Computed values

| crystal | space group | case | theory | lowest optical phonon at the zone centre (negative if imaginary) [cm⁻¹] |
|---|---|---|---|---|
| tetragonal ScRuCo2C | No. 123 | biaxially strained by -2% in the (001) plane | GGA-PBEsol | 126.9 |